First-principles data

Within LAK on r²SCAN geometries, a Zn atom (bonded to 4 O at 1.91 to 2.11 Å) in amorphous Ga-Zn-O with Ga:Zn = 1:2 (quenched structure 4, no defects) (remark: such values missed their lab check; a learned potential made the glass) is found to have a QCC C_Q for Zn-67 of 24.9 MHz.
Within LAK on r²SCAN geometries, a Zn atom (bonded to 4 O; 3.45 Å from the defect) at an O vacancy (charge +2; the missing O was bonded to 4 Zn; nearest metals Zn at 1.9 Å, Zn at 1.9 Å, Zn at 2.1 Å, Zn at 2.3 Å and Zn at 3.4 Å) in amorphous In-Zn-O with In:Zn = 1:5 (remark: such values missed their lab check; a learned potential made the glass; includes a lasting rearrangement of the glass) is found to have a QCC C_Q for Zn-67 of -23.9 MHz.
A Zn atom (bonded to 4 O; 3.76 Å from the defect) at interstitial H (charge +1; as a hydroxyl; nearest metals Zn at 2.2 Å, Zn at 2.3 Å, Zn at 2.5 Å, Zn at 2.7 Å and Zn at 2.7 Å) in amorphous In-Zn oxide (In:Zn = 1:3) was studied in LAK on r²SCAN geometries (remark: such values missed their lab check; a learned potential made the glass), where its QCC C_Q for Zn-67 equals 18.5 MHz.
A Zn atom (bonded to 4 O; 2.95 Å from the defect) at an O vacancy (charge 0; the missing O was bonded to 2 Ga and 1 Zn; nearest metals Ga at 1.6 Å, Zn at 1.7 Å, Ga at 2.8 Å, Zn at 3.0 Å and Ga at 3.2 Å) in amorphous Ga-Zn-O with Ga:Zn = 1:1 was studied in LAK on r²SCAN geometries (remark: such values missed their lab check; a learned potential made the glass), where its QCC C_Q for Zn-67 equals 14.5 MHz.
Within r²SCAN with semicore states, a Zn atom (bonded to 4 O at 1.93 to 2.04 Å) in amorphous Ga-Zn-O with Ga:Zn = 1:5 (quenched structure 6, no defects) (remark: such values missed their lab check; a learned potential made the glass) is found to have a QCC C_Q for Zn-67 of 20.9 MHz.
Within LAK on r²SCAN geometries, a Zn atom (bonded to 4 O; 2.46 Å from the defect) at interstitial H (charge +1; as a hydroxyl; nearest metals Zn at 2.4 Å, Zn at 2.5 Å, Zn at 2.5 Å, In at 2.8 Å and Zn at 2.9 Å) in amorphous In-Zn oxide (In:Zn = 2:1) (remark: such values missed their lab check; a learned potential made the glass; the sign means little, as η is near 1) is found to have a QCC C_Q for Zn-67 of 14.3 MHz.
Within HSE06 on r²SCAN geometries, a Zn atom (bonded to 3 O and 1 H; to 4 O without the defect; 1.82 Å from the defect) at an O vacancy holding one H (charge +1; as H on metal; the missing O was bonded to 4 Zn; nearest metals Zn at 1.8 Å, Zn at 1.8 Å, Zn at 2.0 Å, Zn at 2.4 Å and Zn at 3.1 Å) in amorphous In-Zn oxide (In:Zn = 1:2) (remark: such values missed their lab check; a learned potential made the glass) is found to have a QCC C_Q for Zn-67 of 21.9 MHz.
A Zn atom (bonded to 4 O; 3.93 Å from the defect) at interstitial H (charge -1; as a hydroxyl; nearest metals Zn at 2.5 Å, In at 2.6 Å, In at 2.8 Å, Zn at 2.8 Å and In at 3.5 Å) in amorphous In-Zn oxide (In:Zn = 1:1) was studied in HSE06 on r²SCAN geometries (remark: such values missed their lab check; a learned potential made the glass; it may ionize in a larger cell; metals trap two of the electrons, and in HSE06 such forms are almost never as stable as charge +1; includes a lasting rearrangement of the glass), where its QCC C_Q for Zn-67 equals 21.0 MHz.